{"formula": "InGaZnO4 in the amorphous state", "case": "O atom (bonded to 1 In, 1 Ga and 1 Zn; 3.91 Å from the defect) at interstitial H (charge -1; as H on metal; nearest metals In at 1.9 Å, Zn at 2.1 Å, Ga at 2.1 Å, Zn at 2.3 Å and In at 3.1 Å)", "xc": "LAK on r²SCAN geometries", "remark": "such values missed their lab check; a learned potential made the glass; usually not the lowest form at this charge", "nuclear quadrupole coupling constant C_Q of ¹⁷O [MHz]": 5.44}